Calculated properties

DFT-PBEsol gives tetragonal MnIrCoAl (P4<sub>2</sub>/mmc, no. 131) a computed energy gap of 0.00 eV.